| formula | case | theory | remark | transition level below conduction band (0/-1) [eV] | transition level below conduction band (-1/-2) [eV] | transition level above valence band (0/-2) [eV] | transition level above valence band (0/-1) [eV] | transition level above valence band (-1/-2) [eV] |
|---|---|---|---|---|---|---|---|---|
| interstitial O in non-crystalline InGaZnO₄ | site with a peroxide configuration at q = 0, O–Zn bonds of 1.95 and 2.06 Å on one O, O–Ga of 1.90 Å and O–In of 2.32 Å on the other | HSE06 (relaxed in HSE06) | a learned potential made the glass; not checked against measurements, and a related check on crystals missed; one site in one model | -0.05 | 1.56 | 1.76 | 2.56 | 0.96 |